Compound, Symmetry, Theory, V/N [Å3/atom]
Zn3CdSe2S2, Pm, Stillinger-Weber (force field), 23